Task: estimate the r2SCAN meta-GGA result for the (11-21) surface of YCo3Ni2 (P6/mmm).
Answer: work function 4.0 eV

Q: What does r2SCAN meta-GGA give for Pd₂SnSb (112̄0) (No. 187)?
A: The work function is 4.6 eV.

Q: What does r2SCAN+rVV10 give for the (001) surface of Hf3CuO (Cmcm)?
A: The surface energy is 2.2 J/m².

Q: What does r2SCAN meta-GGA give for Sc₂Mo (No. 63)?
A: The formation energy is 0.2 eV per atom.

Q: What does r2SCAN meta-GGA give for Pt₅Se₈ (No. 216)?
A: The calculated band gap is 0.0 eV.

Task: estimate the r2SCAN meta-GGA result for ZrTaN (No. 129).
Answer: volume 14 Å³ per atom

Q: What does r2SCAN+rVV10 give for SnC₆P₂H₁₈Cl₄ (112̄) (No. 14)?
A: The surface energy is 0.2 J/m².

Q: What does r2SCAN meta-GGA give for GaAl₃O₆ (No. 2)?
A: The formation energy is -3.0 eV per atom.

Task: estimate the r2SCAN+rVV10 result for InSbS₂ (No. 6).
Answer: volume 26 Å³ per atom

Q: What does HSE06 hybrid DFT give for ErCuW₂O₈ (No. 2) (remark: 4f levels left out)?
A: The calculated least direct gap is 2.72 eV and the calculated band gap with spin-orbit coupling is 2.50 eV.

Q: What does DFT (PBEsol) give for YMoN₂ (No. 62)?
A: The calculated band gap is 0.0 eV.

Task: estimate the r2SCAN+rVV10 result for In₃Te₂ (No. 166).
Answer: bulk modulus 37 GPa

Task: estimate the r2SCAN+rVV10 result for Mg₂V₂O₇ (No. 15).
Answer: formation energy -2.8 eV per atom
Experimentally, Mg2V2O7 (phase not stated) has a formation enthalpy of -2836 kJ/mol (298 K).

Task: estimate the r2SCAN meta-GGA result for Mn3FeSi4 (R3).
Answer: bulk modulus 191 GPa

Q: What does HSE06 hybrid DFT give for Na2ZrO3 (C2/c)?
A: The calculated least direct gap is 6.31 eV, the calculated band gap with spin-orbit coupling is 6.25 eV, the density is 4.11 g/cm³ and the energy above competing phases is -145 meV/atom.
When Na2ZrO3 (hexagonal) is measured, the density is 4 g/cm³.

Q: What does RPBE give for HfMn₆Ge₆ (0001) (No. 191)?
A: The adsorption energy of CO by RPBE is -1.07 eV, the adsorption energy of COOH by RPBE is -0.03 eV and the adsorption energy of CO less that of COOH by RPBE is -1.04 eV.